{"compound": "GeN2OSi", "space_group": "Cc, no. 9", "system": "point defect N_i×, cell size N_atoms = 30", "method": "DFT (LDA)", "theoretical width of the largest electronic gap close to EF [eV]": 1.805, "theoretical HOMO-LUMO energy gap ΔEHL [eV]": 0.956}
{"compound": "In3GaSe4", "space_group": "P1", "method": "PET-MAD-S 1.6+D3(BJ) (machine-learned potential)", "remark": "doubtful: it relaxed to a cell whose proportions differ from the given one's by over 8%", "mean atomic volume [Å^3/atom]": 26}